At the DFT-r2SCAN level, a neutral Ru vacancy defect in Sr2RuGa3 in No. 194 (36-atom cell, from the pure elements) shows a formation energy of 1.75 eV. According to DFT-PBEsol, the SrHN (100) surface in No. 107 (9.4 Å film) has a surface energy of 0.84 J/m². At the PET-OMat-S+D3(BJ) (machine-learned potential) level, the ordered Cd0.6Zn0.4S (100) surface in No. 5 (8.9 Å film) shows a surface energy of 0.97 J/m². According to DFT-r2SCAN, the (010) surface of NpPt in Cmcm (20.6 Å film) (remark: doubtful: the cells may be in different spin or electronic states, so their differences needn't come from the stated change) has a density of states within about 0.2 eV of the Fermi level of 1.484 states/eV per atom, a spin polarisation near the Fermi level of 62.95 % and a largest spin moment on one atom of 3.934 μB. At the DFT-PBEsol level, the Rh8Ni (001) surface in No. 139 (7.5 Å film) shows a work function of 5.20 eV. According to DFT (LDA), a neutral F vacancy in K2AgCuF6 in I4/mmm (30-atom cell, from the pure elements) (remark: doubtful: it includes the strain energy of another functional's geometry) has a formation energy of 3.07 eV. According to DFT-r2SCAN, CdSn4Te5 in No. 79 (remark: doubtful: it includes the strain energy of another functional's geometry) has a formation energy of -0.28 eV per atom. At the DFT-r2SCAN level, W3SiGe5 in No. 5 shows a volume of 14.8 Å³ per atom. According to DFT-r2SCAN, a free-standing 2D crystal of CuGeO3 has a largest spin moment on one atom of 0.688 μB. According to DFT-PBEsol, SrLaPt2As2 in No. 164 has an elastic constant C33 of 113.6 GPa, an elastic constant C44 of 34.54 GPa, a Poisson's ratio (Hill average) of 0.311, a longitudinal speed of sound in a polycrystal of 3.947 km/s, a transverse speed of sound in a polycrystal of 2.066 km/s and an elastic Debye temperature of 243.8 K. According to DFT-PBEsol, LaPt3Al2 in Cmcm has a formation energy of -1.04 eV per atom. According to DFT-HSE06, Sr4RhAg2 in C2/m has a theoretical band gap of 0.00 eV. At the WC level, a neutral Ca vacancy defect in Ca6TiO8 in No. 225 (30-atom cell) (remark: doubtful: the moment doesn't fit the electron count, so bands are partly filled on this k-mesh) shows a net spin moment of the cell of 1.897 μB and a largest spin moment on one atom of 0.334 μB. According to DFT-PBEsol, the (100) surface of CaPd2SiP in I4mm (8.2 Å film) has a theoretical band gap of 0.00 eV. At the DFT-HSE06 level, Ga3Al2As5 in C2/m shows a theoretical band gap of 0.00 eV. As measured, Al0.40Ga0.60As (alloy, F-43m) has a band gap of 1.92 eV (film, 296 K, band-edge photoluminescence peak energy, composition by AES). According to DFT-PBEsol, a neutral Ag interstitial in Ag2SnSiTe4 in Fmm2 (32-atom cell, from the pure elements) has a formation energy of 0.64 eV. At the HSE12 level, a (100)-cut slab of CaAl2Te4 (about 12 Å thick (on the ordered crystal's own axes), with Se for the outermost Te) shows a theoretical band gap of 2.85 eV. At the r2SCAN+rVV10 level, the Hf2CrN3 (001) surface in No. 139 (19.7 Å film) shows a magnetic moment of 0.49 μB per atom. At the DFT-HSE06 level, a neutral Al-on-Sr antisite in Sr2Pt3NiAl4 in No. 115 (30-atom cell) shows a density of states within about 0.4 eV of the Fermi level of 0.422 states/eV per atom. At the DFT-PBEsol level, a Cd dopant on an Al site in NbCo4Al in No. 216 (1 in 4) shows a substitution energy of 1.28 eV. According to DFT-PBEsol, the (001) surface of PbF3 in Fm-3m (9.0 Å film) has an electron affinity of 5.93 eV. At the DFT-HSE06 level, the Sc4FeGa3 (110) surface in No. 123 (6.8 Å film) shows a density of states within about 0.2 eV of the Fermi level of 0.441 states/eV per atom, a spin polarisation near the Fermi level of -8.31 % and a largest spin moment on one atom of 3.252 μB. At the DFT (LDA) level, a Se dopant on a Te site in a sheet of GeTe (11.1% Se) shows an electron affinity of 3.69 eV. At the DFT-PBEsol level, an In dopant on a Sn site (next to 1 Ge and 3 Sn) in ordered Sn0.5Ge0.25Si0.25 in No. 186 (1 in 16) (remark: doubtful) shows a density of states within about 0.4 eV of the Fermi level of 0.233 states/eV per atom. At the DFT-r2SCAN level, Pd8Al15Co in F-43m (remark: doubtful) shows a density of states within about 0.4 eV of the Fermi level of 0.399 states/eV per atom and a spin polarisation near the Fermi level of -5.80 %. At the optB88-vdW level, a neutral Hf interstitial in HfRe3S4Te4 in No. 160 (24-atom cell, from the pure elements) (remark: doubtful: it includes the strain energy of another functional's geometry) shows a formation energy of 0.41 eV. According to DFT-HSE06, sigma-Ni2P2O7 in P21/c (remark: not the ground state) has a theoretical widest gap near the Fermi level of 5.087 eV, a theoretical gap between filled and empty levels of 5.087 eV and a largest spin moment on one atom of 1.780 μB. At the DFT (LDA) level, a Cl dopant on a Te site in Pb2SnSe2Te in No. 164 (1 in 4) (remark: doubtful: it includes the strain energy of another functional's geometry) shows a substitution energy of -0.84 eV. At the DFT-HSE06 level, a Nb dopant on a Mo site in MoCu in No. 123 (1 in 16) shows a substitution energy of -0.35 eV. At the DFT (LDA) level, the Pb3O4 (100) surface in No. 55 (10.2 Å film) shows an electron affinity of 5.17 eV. At the DFT-HSE06 level, the Ir2Co (001) surface in No. 139 (10.9 Å film) (remark: doubtful: it includes the strain energy of another functional's geometry) shows a surface energy of 3.21 J/m². At the DFT-PBEsol level, a Pb dopant on a Ta site in TaMo6 in No. 148 (1 in 5) shows a substitution energy of 2.92 eV.